DFT results

orthorhombic Ca₆SiN₂Se (Cmmm); r²SCAN; net spin moment 0.00 μB/atom